{"formula": "cluster of 4 Al atoms on Ir(111)", "case": "most stable cluster geometry obtained, surface reaction not included", "xc": "RPBE", "remark": "the same calculation in r2SCAN+rVV10 missed its lab check", "energy per atom to break the cluster up completely into isolated adatoms on the surface [eV]": 0.16, "energy required to detach a single atom from the cluster onto the bare surface as an isolated adatom [eV]": 0.12, "ΔE per atom relative to bulk metal [eV]": -0.94, "cluster binding energy per atom with respect to atoms in vacuum (> 0 if bound) [eV]": 4.10, "energy required to break up into separate 2- and 2-atom clusters on the surface [eV]": 0.48}
{"formula": "a 5-atom Cu cluster on monolayer MoSe2", "case": "lowest form found, unreacted with the surface", "xc": "r²SCAN+rVV10", "remark": "this method missed its lab check", "energy per atom to break the cluster up completely into isolated adatoms on the surface [eV]": 0.82, "energy required to detach a single atom from the cluster onto the bare surface as an isolated adatom [eV]": 1.30, "ΔE per atom relative to bulk metal [eV]": 1.70, "cluster binding energy per atom with respect to atoms in vacuum (> 0 if bound) [eV]": 2.44, "energy required to break up into separate 3- and 2-atom clusters on the surface [eV]": 1.81}
{"formula": "Co3 cluster adsorbed on clean InP(110)", "case": "most stable structure found, including reactions with the surface", "xc": "rev-vdW-DF2", "remark": "the same calculation in r2SCAN+rVV10 missed its lab check; an atom lies within the surface; it reacts with the surface, and a lower structure may well be missing", "energy per atom to break the cluster up completely into isolated adatoms on the surface [eV]": 1.14, "ΔE per atom relative to bulk metal [eV]": 0.72, "cluster binding energy per atom with respect to atoms in vacuum (> 0 if bound) [eV]": 4.45}
{"formula": "3-atom Ir cluster on bare bixbyite In2O3(111)", "case": "most stable structure found, including reactions with the surface", "xc": "r²SCAN+rVV10", "remark": "this method missed its lab check; it reacts with the surface, and a lower structure may well be missing", "energy per atom to break the cluster up completely into isolated adatoms on the surface [eV]": 0.96, "ΔE per atom relative to bulk metal [eV]": 2.19, "cluster binding energy per atom with respect to atoms in vacuum (> 0 if bound) [eV]": 5.39}
{"formula": "a 2-atom Ru cluster on monolayer 1T-SnS2", "case": "lowest form found, unreacted with the surface", "xc": "rev-vdW-DF2", "remark": "the same calculation in r2SCAN+rVV10 missed its lab check; a much lower form may have been missed; rests on an intact structure that is metastable against reacting with the surface; a cluster fell apart in this method; its magnetic state differs between methods", "energy per atom to break the cluster up completely into isolated adatoms on the surface [eV]": -1.14, "energy required to detach a single atom from the cluster onto the bare surface as an isolated adatom [eV]": -2.28, "ΔE per atom relative to bulk metal [eV]": 2.64, "cluster binding energy per atom with respect to atoms in vacuum (> 0 if bound) [eV]": 4.52}
{"formula": "a 2-atom Pt cluster on bare Si(100), with buckled dimers (p(2×2))", "case": "lowest form found, including any reaction with the surface", "xc": "r²SCAN+rVV10", "remark": "this method missed its lab check; an atom lies within the surface; it reacts with the surface, and a lower structure may well be missing", "energy per atom to break the cluster up completely into isolated adatoms on the surface [eV]": 0.27}
{"formula": "W_6 cluster on α-Al2O3(0001) hydroxylated with 15.3 bridging OH per nm²", "case": "most stable cluster geometry obtained, surface reaction not included", "xc": "r²SCAN+rVV10", "remark": "this method missed its lab check; rests on an intact structure that is metastable against reacting with the surface", "energy per atom to break the cluster up completely into isolated adatoms on the surface [eV]": 3.86, "ΔE per atom relative to bulk metal [eV]": 3.58, "cluster binding energy per atom with respect to atoms in vacuum (> 0 if bound) [eV]": 4.77, "energy required to break up into separate 4- and 2-atom clusters on the surface [eV]": 6.66, "energy required to break up into separate 3- and 3-atom clusters on the surface [eV]": 7.26}
{"formula": "3-atom Al cluster on bare NiSi(010), in the setting Pnma, whose b is the shortest axis", "case": "most stable structure found, including reactions with the surface", "xc": "r²SCAN+rVV10", "remark": "this method missed its lab check; may include a change of the surface itself; it reacts with the surface, and a lower structure may well be missing; the thin slab distorts; the surface is metastable, as it has a lower form", "energy per atom to break the cluster up completely into isolated adatoms on the surface [eV]": -0.14, "ΔE per atom relative to bulk metal [eV]": -0.63, "cluster binding energy per atom with respect to atoms in vacuum (> 0 if bound) [eV]": 4.37}